First-principles data

| Crystal | Space group | Case | Theory | Result |
|---|---|---|---|---|
| TaSiC2 | Pm, monoclinic | ε_biax = -2% in the (001) plane | MACE-MPA-0 (machine-learned potential) | energy relative to the unstrained cell 9.486 meV/atom; mean in-plane stress, positive in tension -6.154 GPa |
| VCrP2 | Imm2, orthorhombic | - | MACE-MPA-0 (machine-learned potential) | volume 12.7 Å³ per atom |
| AlIn2AsSb2 | Pm, monoclinic | ε_biax = +0.5% in the (010) plane | DFT-PBE | energy relative to the unstrained cell 0.429 meV/atom; mean in-plane stress, positive in tension 0.448 GPa |
| Ga3AlO6 | Cm | +0.75% uniaxial strain along [001] | DFT-PBE | volume 10.6 Å³ per atom |